Within optB88-vdW//rev-vdW-DF2, the reaction Ru(EtCp)* → Ru(cyclo[C(CH2CH3)CCHCHCH])* + H* on Ru(10-15) (remark: the same calculation in rev-vdW-DF2 missed its lab check; the barrier may be far too high, as the path may not begin at the reactant's lowest pose) is found to have an activation barrier relative to the adsorbed reactant of 1.11 eV.
Within rev-vdW-DF2, the reaction CH2C(O)CHC(CH)O* → CH2C(O)CHC(C)O* + H* on Rh(211) (remark: this method missed its lab check) is found to have an activation barrier relative to the adsorbed reactant of 0.59 eV.
Within RPBE//rev-vdW-DF2, CH₂NH₂* → CH₂* + NH₂* on Ni-terminated δ-Ni₂Si(100) (lattice parameters b < a < c) is found to have an activation barrier relative to the adsorbed reactant of 1.13 eV.
Ir(CH₂CHCH)(CO)₃* → Ir(CO)₃* + CH₂CHCH* on Ir(211) was studied in RPBE//rev-vdW-DF2 (remark: the barrier may be far too high, as the path may not begin at the reactant's lowest pose; only an estimate, as no saddle converged), where its activation barrier relative to the adsorbed reactant equals 0.76 eV.
Within r2SCAN+rVV10//rev-vdW-DF2, Si₂H₆* → SiH₃SiH₂* + H* on Mo(110) precovered with 1.7 (CH₃)₃CN/nm² (lateral cell area: 1.75 nm²) (remark: the same calculation in rev-vdW-DF2 missed its lab check on clean surfaces' barriers; an adsorbed state may be short-lived; only a state on top of the layer, and a chemisorbed one may have been missed; it may split as it lands; the saddle is mainly another motion than the bond's breaking) is found to have an activation barrier relative to the adsorbed reactant of 0.00 eV.
the reaction Mo((CH3)3CN)(N(CH3)2)2* → Mo((CH3)3CN)(N(CH3)2)* + N(CH3)2* on Si-terminated hexagonal MoSi2(10-11) was studied in rev-vdW-DF2 (remark: this method missed its lab check; only an estimate, as no saddle converged), where its activation barrier relative to the adsorbed reactant equals 0.40 eV.
the reaction SiF3I* → SiF3* + I* on Si-terminated C49-TiSi2(021) (axes a < c < b) was studied in r2SCAN+rVV10//rev-vdW-DF2 (remark: the same calculation in rev-vdW-DF2 missed its lab check), where its activation barrier relative to the adsorbed reactant equals 0.31 eV and its ETS relative to the gas-phase reactant equals -0.02 eV.
surface decomposition of N(CH₃)₃* to CH₃N(CH₂)CH₃* + H* on the Al termination of RuAl(100) was studied in optB88-vdW//rev-vdW-DF2 (remark: the same calculation in rev-vdW-DF2 missed its lab check), where its activation barrier relative to the adsorbed reactant equals 1.45 eV and its ETS relative to the gas-phase reactant equals 0.41 eV.
Within optB88-vdW//rev-vdW-DF2, Ti(CH₃)Cl* → Ti(CH₃)* + Cl* on N/Ti-terminated TiN(100) (remark: the same calculation in rev-vdW-DF2 missed its lab check; the top lies below the separated reactants or products) is found to have an activation barrier relative to the adsorbed reactant of 1.52 eV.
Within RPBE//rev-vdW-DF2, the dissociation step CH₂CHC(ad) → CH₂(ad) + CHC(ad) on Co/Si-terminated CoSi(100) precovered with 15.4 × 10¹⁴ Si atoms/cm² (lateral cell area: 1.17 nm²) (remark: the barrier may be too high, as the path starts above the reactants' lowest state) is found to have an activation barrier relative to the adsorbed reactant of 2.73 eV and a coverage-induced shift of the transition-state energy from its clean-surface value, both relative to the gas phase of 0.64 eV.
Within RPBE//rev-vdW-DF2, the surface reaction Si(CH₃)₂(CHCH₂)_ads → Si(CH₃)(CHCH₂)_ads + CH₃_ads at the Al-terminated (001) surface of θ-CuAl₂ is found to have an activation barrier relative to the adsorbed reactant of 1.03 eV.
Within RPBE//rev-vdW-DF2, the dissociation of Ta(CH₃)₂Cl₂* into Ta(CH₃)₂Cl* and Cl* on N-terminated ε-TaN(10-11) (remark: the top lies below the separated reactants or products) is found to have an activation barrier relative to the adsorbed reactant of -0.09 eV.
Within RPBE//rev-vdW-DF2, surface decomposition of SiI₄* to SiI₃* + I* on the Si termination of NbSi₂(10-12) (remark: it probably has a faster way to split; the reactant is unbound in this method, so this means little) is found to have an activation barrier relative to the adsorbed reactant of 0.21 eV.
the reaction Ni(EtCp)* → Ni* + (EtCp)* on Al/Ni-terminated NiAl(110) was studied in r2SCAN+rVV10//rev-vdW-DF2 (remark: the same calculation in rev-vdW-DF2 missed its lab check), where its activation barrier relative to the adsorbed reactant equals 1.96 eV.
Within optB88-vdW//rev-vdW-DF2, the cleavage of adsorbed CH₃NC into CH₃N* and C* at the γ-TiAl(110) surface terminated by Al atoms (remark: the same calculation in rev-vdW-DF2 missed its lab check) is found to have an activation barrier relative to the adsorbed reactant of 0.74 eV.
Within optB88-vdW//rev-vdW-DF2, the reaction (Cp)* → cyclo[CCHCHCHCH]* + H* on Ni/Si-terminated NiSi(010) (axes b < a < c) (remark: the same calculation in rev-vdW-DF2 missed its lab check; a much lower path may exist) is found to have an activation barrier relative to the adsorbed reactant of 1.51 eV.